Simulation summary

[DFT-PBEsol] cubic Al2 Co1 Rh1 (space group No. 225): V/N = 12 Å^3/atom
[DFT (r2SCAN)] TaNi6Cu5 (space group P2/m), (001) surface, 6.1 Å film: mean nearest-neighbor separation = 2.452 Å, film thickness (nucleus to nucleus) = 4.186 Å, shortest nearest-neighbor distance = 2.442 Å